Simulation summary

an independent-particle absorption spectrum (r²SCAN+U, shifted to HSE06's gap) gives the iron oxide Fe5O6 [P2_1] (gap: HSE06, wavelength: 589, thickness: 30) a calculated energy of the absorption threshold above the fundamental gap of 0.02 eV, an index of refraction at 589 nm of 2.32 and an optical birefringence at 589 nm of 0.458.
When CuO (tenorite, C2/c) is measured, the refractive index is 2.63 (at 589 nm, single value given for biaxial crystal) and the size of the birefringence is 0.54 (single crystal). r²SCAN+U gives the copper oxide CuO [C2/c] (gap: own, wavelength: 589, thickness: 30) a calculated energy of the absorption threshold above the fundamental gap of 0.34 eV, a calculated E_P at the smallest direct gap of 0.00 eV, an index of refraction at 589 nm of 3.90 and an optical birefringence at 589 nm of 1.753.